{"compound": "Mn6Ni6C (manganese nickel carbide)", "space_group": "No. 227", "method": "PBE", "volume [Å³/atom]": 11.6}
{"compound": "TaNbC2", "space_group": "P4/mmm", "system": "+1.5% uniaxial strain along [110]", "method": "WC", "density of states within about 0.2 eV of the Fermi level [states/eV per atom]": 0.342, "mean Fermi velocity [10⁵ m/s]": 8.451, "energy relative to the unstrained cell [meV/atom]": 4.269, "uniaxial stress, positive in tension [GPa]": 8.514}
{"compound": "Pb2HfTiO6", "space_group": "Imm2", "method": "HSE06", "theoretical band gap [eV]": 3.84}
{"compound": "ordered AgTa0.5Nb0.5O3", "space_group": "No. 146", "system": "at 6 GPa", "method": "PBEsol", "mean electron effective mass [m_e]": 0.45}
{"compound": "tsumoite (bismuth monotelluride)", "system": "ε_biax = -1% in the (0001) plane", "method": "GFN1-xTB (tight binding)", "energy relative to the unstrained cell [meV/atom]": 0.969, "mean in-plane stress, positive in tension [GPa]": -0.518}
{"compound": "NiCuAl2", "space_group": "P2/m", "system": "-0.5% biaxial strain in the (001) plane", "method": "PBEsol", "lattice constant a [Å]": 4.268, "lattice constant b [Å]": 2.697, "lattice constant c [Å]": 4.699, "density [g/cm³]": 5.816, "mean distance to the nearest neighbour [Å]": 2.524, "shortest distance from Cu to its first shell of neighbours [Å]": 2.524}
{"compound": "B4NPSb2", "space_group": "R3m", "method": "optB88-vdW", "volume [Å³/atom]": 14.0}
{"compound": "alpha-silicon nitride", "space_group": "No. 159", "system": "(11-20) in-plane biaxial strain of +3%, no out-of-plane cell relaxation", "method": "GFN1-xTB (tight binding)", "hole mass (harmonic mean over directions) [m_e]": 3.183, "energy relative to the unstrained cell [meV/atom]": 27.26, "mean in-plane stress, positive in tension [GPa]": 11.98}